First-principles data

CaIrAs (calcium iridium arsenide) in Cmcm was studied in r2SCAN, where its DOS at E_F with SOC equals 0.32 per eV per atom.
Within r2SCAN+rVV10 shifted to the HSE06 gap, CsNaZrS3 (cesium sodium zirconium sulfide) in Cmcm is found to have a threshold energy for direct absorption of 1 per micrometer of 2.89 eV, a theoretical onset energy in excess of the band gap E_g of 0.17 eV, a threshold energy for direct absorption of 10 per micrometer of 3.16 eV, an absorption coefficient at 589 nm from direct transitions of 0.00 per μm and an ideal solar cell efficiency η (thickness L = 0.5 μm, direct absorption) of 5.6 %.
Ge2SiSr2 in C2/m was studied in r2SCAN, where its reflectance dip wavelength equals 700 nm and its reflectance at the dip equals 37 %.
Within r2SCAN, La2SnSi2 (lanthanum tin silicide) in P4/mbm is found to have a theoretical energy gap of 0.00 eV.
Within r2SCAN, SrPdCuSn2 in I-4m2 is found to have an interband imaginary permittivity ε″ at 3 eV of 9.8 and an interband imaginary permittivity ε″ at 5 eV of 6.3.
Within r2SCAN, intermetallic Ca6MgZn5 in Cmmm is found to have a CIELAB lightness of 79, a CIELAB a* of -3, a colour coordinate b* of -4 and a C*_ab of 5.
AlBa3O9Sb2 in P-3m1 was studied in r2SCAN, where its barium 5p occupation number per atom equals 5.9, its occupied Ba 5p band center relative to the Fermi level equals -13.03 eV, its aluminum 3p occupation number per atom equals 0.7, its occupied Al 3p band center relative to the Fermi level equals -6.53 eV, its antimony 5s occupation number per atom equals 1.0 and its occupied Sb 5s band center relative to the Fermi level equals -9.30 eV.
Within r2SCAN, Ta5Mo in C2/m is found to have an unscreened Drude plasma energy of 6.90 eV, a minimum unscreened plasma energy over polarizations of 5.65 eV, a lowest bulk plasmon energy of 22.07 eV, a plasmonic quality factor −ε_1/ε_2 at 633 nm of 0.07, a solar absorptance α_s (opaque) of 35 % and a VLT (10 nm film) of 29 %.
Within r2SCAN, intermetallic Sc4Ru3Cu in P4/mmm is found to have a ρλ along the worst axis of 13.0 ×10⁻¹⁶ Ω m².
Within r2SCAN+SOC, Zn3MnO4 (zinc manganese oxide) in I-42m is found to have an anisotropy constant K of 0.025 MJ/m³ and a magnetic anisotropy energy (MAE) of 0.015 meV per magnetic atom.
Br2S2 in Aea2 was studied in r2SCAN+rVV10, where its V_zz at the S nucleus equals -25.4 ×10²¹ V/m², its asymmetry parameter of the electric field gradient at S equals 0.68, its magnitude of the S quadrupole coupling constant equals 42.7 MHz, its highest ν_NQR(S) equals 22.9 MHz, its V_zz at the Br nucleus equals 73.0 ×10²¹ V/m² and its asymmetry parameter of the electric field gradient at Br equals 0.09.
Sr2VO3(PO4) in Cm was studied in r2SCAN, where its bulk-to-shear modulus ratio equals 3.16, its compressional wave velocity equals 5.31 km/s, its v_t equals 2.51 km/s, its Debye velocity equals 2.82 km/s, its θ_Debye equals 336 K and its minimum lattice thermal conductivity κ_min equals 0.92 W/mK.
Within r2SCAN+rVV10, Sr3Cu2Sb4 (strontium copper antimonide) in C2/m is found to have a Sr 4d projected DOS at the Fermi level (states/eV per Sr atom) of 0.010, a Cu 3d projected DOS at the Fermi level (states/eV per Cu atom) of 0.002, a Sb 5s projected DOS at the Fermi level (states/eV per Sb atom) of 0.002 and a Sb 5p projected DOS at the Fermi level (states/eV per Sb atom) of 0.011.
intermetallic Ca2In5Bi5 in C2/m was studied in r2SCAN+rVV10, where its interband imaginary permittivity ε″ at 3 eV equals 13 and its interband imaginary permittivity ε″ at 5 eV equals 4.8.
Within r2SCAN, HfRh5As (hafnium rhodium arsenide) in P4/mmm is found to have a reflectance dip wavelength of 660 nm and a reflectance at the dip of 50 %.
Within r2SCAN shifted to the HSE06 gap, CaF6Ge in R-3 is found to have a threshold energy for direct absorption of 1 per micrometer of 9.38 eV, a theoretical onset energy in excess of the band gap E_g of 0.40 eV, a threshold energy for direct absorption of 10 per micrometer of 9.72 eV, an absorption coefficient at 589 nm from direct transitions of 0.00 per μm and an ideal solar cell efficiency η (thickness L = 0.5 μm, direct absorption) of 0.0 %.